With r²SCAN+rVV10, we obtain for the reaction O-[C3H9Si]* + InCp → O-In* + [C3H9Si]C5H5 (InCp = (cyclopentadienyl)indium) at a full inhibitor layer of (dimethylamino)trimethylsilane (bound by SiMe3(NMe2) + H* → SiC3H9* + C2H7N; 2.5 per nm²) on amorphous HfO2 with 6.7 OH per 100 Å² of surface (A = 1.19 nm² per cell) (remark: not checked against measurements; one patch of a glass that a learned potential made) a reaction energy (from the separated reactants to the adsorbed products) of 0.44 eV and a reaction energy (from the separated reactants to the separated products) of 0.73 eV.